HSE06 hybrid DFT predicts that CoMn2O6 [No. 12] has a computed electronic band gap of 2.55 eV. HSE06 hybrid DFT gives Ba2LuUO6 [No. 225] a computed electronic band gap of 4.10 eV. HSE06 hybrid DFT predicts that KCu2H3P2O8F2 [No. 12] has a computed electronic band gap of 4.22 eV. r2SCAN+rVV10 gives La6CAs2 [No. 14] a computed electronic band gap of 0.00 eV.